Calculated properties

Formula  Symmetry  System  Method  Remark  Result
orthorhombic Ga2NiLa (010) surface  Cmcm  -  PET-MAD (on structures that it relaxed, not DFT)  -  E_a(NH3(g) dissociative adsorption, MLIP//MLIP) 0.00 eV; activation energy for NH3* dissociation (ML potential energies and geometries) 0.55 eV
LaCoGe  P4/nmm  (100) surface  PET-MAD (on structures that it relaxed, not DFT)  -  E_a(NH3(g) dissociative adsorption, MLIP//MLIP) 0.00 eV; activation energy for NH3* dissociation (ML potential energies and geometries) 0.52 eV
tetragonal ZrLaAs (001) surface  I4/mmm  -  PET-MAD, on structures that it relaxed and DFT didn't  on (001), nearest to La  E_a(NH3(g) dissociative adsorption, MLIP//MLIP) 0.25 eV; activation energy for NH3* dissociation (ML potential energies and geometries) 0.90 eV; transition-state energy E_TS for dissociative adsorption of NH3 (ML force field for both relaxation and energies) 0.25 eV; MLIP energy of adjacent coadsorbed NH3 fragments (MLIP-relaxed structures) -1.67 eV
hexagonal Zn2Ni3La (10-10) surface  P6/mmm  -  PET-MAD (on structures that it relaxed, not DFT)  -  E_a(NH3(g) dissociative adsorption, MLIP//MLIP) 0.00 eV; activation energy for NH3* dissociation (ML potential energies and geometries) 0.35 eV